| Formula | Space group | Case | Functional | Remark | Specific surface energy [J m⁻²] |
|---|---|---|---|---|---|
| ReB2-type WB2 (10-10) surface | #194 | 5.0 Å thick film | PBEsol | - | 3.10 |
| orthorhombic Zr3Ga5 (110) surface | #63 | 11.0 Å thick film | r2SCAN+SOC | doubtful: it includes the strain energy of another functional's geometry | 1.70 |
| tetragonal Ag2Zn2Sn (100) surface | #127 | 3.9 Å thick film | r2SCAN | - | 0.73 |
| tetragonal Sc2NbSi2 (101) surface | #127 | 13.0 Å thick film | HSE06 | doubtful: it includes the strain energy of another functional's geometry | 2.08 |
| tetragonal CaAu2In2 (100) surface | #139 | 8.6 Å thick film | PBEsol | - | 0.78 |
| HfWSi | Pnma | (100) surface, 3.4 Å film | r2SCAN | - | 3.05 |
| tetragonal HfTiN2 (001) surface | #141 | 8.7 Å thick film | r2SCAN | - | 1.62 |
| orthorhombic ZrNi5B2 (100) surface | #71 | 6.7 Å thick film | r2SCAN | - | 2.64 |
| alpha-CuAlBr4 (101) surface | #112 | 15.0 Å thick film | PBEsol+D3(BJ) | doubtful: it includes the strain energy of another functional's geometry | 0.21 |
| cubic MgHfNiCu (110) surface | #216 | 6.6 Å thick film | SevenNet-0 (machine-learned potential) | - | 1.31 |
| monoclinic CaAg3Ga3 (010) surface | #11 | 6.5 Å thick film | r2SCAN | doubtful: it includes the strain energy of another functional's geometry | 0.82 |
| tetragonal TaNi2Al5 (100) surface | #139 | 5.9 Å thick film | PBEsol | - | 1.93 |
| Ca2Ni2Ga3 | C2/m | (001) surface, 12.3 Å film | SevenNet-0 (machine-learned potential) | - | 0.90 |
| orthorhombic LaAuIn (010) surface | #62 | 9.6 Å thick film | PBEsol | - | 1.01 |
| orthorhombic Sb4Se3Te3 (001) surface | #71 | 10.8 Å thick film | BLYP | doubtful: it includes the strain energy of another functional's geometry | -0.02 |
| tetragonal MnCo3Al4 (110) surface | #123 | 4.0 Å thick film | PBEsol+SOC | - | 2.38 |
| Sr2LaRh | R3m | (11-20) surface, 10.4 Å film | PET-OMAD-S (machine-learned potential) | - | 0.41 |
| tetragonal La5RuTe4 (001) surface | #87 | 9.6 Å thick film | vdW-DF3-opt2 | doubtful: it includes the strain energy of another functional's geometry | 0.58 |
| rhombohedral Hf2AsP (10-10) surface | #166 | 4.3 Å thick film | PBEsol | - | 1.45 |
| orthorhombic Zr3GeO (110) surface | #63 | 10.1 Å thick film | LDA | doubtful: it includes the strain energy of another functional's geometry | 2.14 |
| tetragonal UCu2Si2 (100) surface | #139 | 7.8 Å thick film | r2SCAN | - | 1.84 |
| BeCu2Br4 | I-42m | (100) surface, 14.0 Å film | r2SCAN+SOC | doubtful: it includes the strain energy of another functional's geometry | 0.14 |
| tetragonal InGa3 (100) surface | #139 | 6.1 Å thick film | PET-OMat-S (machine-learned potential) | - | 0.44 |
| triclinic Zn3Sb2 (100) surface | #2 | 16.9 Å thick film | PBEsol | - | 0.36 |
| tetragonal TiGeO4 (100) surface | #119 | 3.7 Å thick film | rigid-ion Morse (force field) | - | 1.65 |
| Ba2GaSe | Cmcm | (100) surface, 9.4 Å film | vdW-DF-C09 | doubtful: it includes the strain energy of another functional's geometry | 0.85 |
| tetragonal Hf4InSn (101) surface | #124 | 8.6 Å thick film | r2SCAN+SOC | doubtful: it includes the strain energy of another functional's geometry | 1.58 |
| tetragonal MgLaRhSi2 (100) surface | #119 | 8.2 Å thick film | vdW-DF-cx | doubtful: it includes the strain energy of another functional's geometry | 1.67 |
| V3W2Al | P4/mmm | (101) surface, 11.7 Å film | PBEsol | - | 3.23 |
| trigonal CeTi2O6 (11-20) surface | #162 | 10.1 Å thick film | PBEsol | - | 0.99 |
| tetragonal NbCo4Al5 (110) surface | #123 | 8.0 Å thick film | PBEsol | - | 2.34 |
| tetragonal RhNiCu2 (100) surface | #119 | 3.6 Å thick film | PBEsol | - | 2.12 |